Hf2Zr2C3N [R3m, rhombohedral] was studied in DFT (LDA), where its cell volume per atom equals 12.1 Å³/atom.